Calculated properties

optB86b-vdW predicts that a parallel bilayer of H-WTe2 on HfS2 in AbC AbA stacking (sites lettered from the bottom, anions in capitals, strained to a common lattice) (remark: not checked against measurements; rough, as the gap is nearly or fully closed; sensitive to the choice of valence shells) has a van der Waals gap (distance between facing atomic planes) of 3.173 angstrom. r2SCAN+rVV10 gives a bilayer of ZrSSe (Se-Zr-S from the bottom) on SnS2 in AbC AcB stacking (sites lettered from the bottom, anions in capitals, strained to a common lattice) (remark: not checked against measurements) a van der Waals gap (distance between facing atomic planes) of 3.143 angstrom, an electrostatic potential of the top vacuum region relative to the bottom one of 110.6 mV, a rigid-layer shear (C) mode frequency of 15.1 cm^-1, an ω<sub>LBM</sub> (rigid layers) of 32.7 cm^-1 and an areal density of electrons transferred from the bottom to the top layer of -2.25 ×10¹² cm⁻². r2SCAN+rVV10 predicts that the MoSSe/MoSSe bilayer (AbA BcB, bottom layer S-Mo-Se, top layer Se-Mo-S, both read upward) (under a vertical pressure of 8 GPa, sites lettered from the bottom, anions in capitals) (remark: not checked against measurements) has a van der Waals gap (distance between facing atomic planes) of 2.758 angstrom, an electrostatic potential of the top vacuum region relative to the bottom one of -105.6 mV, a rigid-layer shear (C) mode frequency of 35.1 cm^-1, an ω<sub>LBM</sub> (rigid layers) of 62.3 cm^-1, an energy difference between the two topmost valence bands at K of 134 meV and a change in average atomic-site electrostatic potential from the bottom layer to the top layer of -99.0 mV.